First-principles data

compound  symmetry  system  method  remark  result
Ru2Pt3  R-3m  (10-11) surface, ending in half a plane of Pt over Ru, Pt and Pt  DFT-r2SCAN  -  specific surface energy 2.48 J m⁻²
Cu2HgSnSe3S  Cm  point defect F_S, Δμ at the growth limit of lowest defect ΔH_f  r2SCAN with HSE06 band edges  further charges may be stable  defect formation energy at the valence band maximum (q = +1) 0.67 eV; defect formation energy at the valence band maximum (q = -1) 2.22 eV